Calculated properties

[ωB97M-V//ωB97X-D3(BJ)] gas-phase dissociation Co(CO)2(NO)(py) → Co(CO)2(py) + NO, py: pyridine (remark: not checked against measurements; spin-contaminated): BDE(0 K) = 1.77 eV
[CCSD(T)//ωB97X-D3(BJ)] gas-phase dissociation TaF4(NHMe) → TaF4 + NHMe (remark: not checked against measurements): BDE(0 K) = 4.07 eV
[r2SCAN-D4//ωB97X-D3(BJ)] gas-phase dissociation SnCl3(hfac) → SnCl2(hfac) + Cl, hfac: hexafluoroacetylacetonato (remark: not checked against measurements): BDE(0 K) = 3.33 eV
[PBE0-D3(BJ)//ωB97X-D3(BJ)] gas-phase dissociation YH(OiPr)2 → Y(OiPr)2 + H (remark: not checked against measurements): BDE(0 K) = 2.74 eV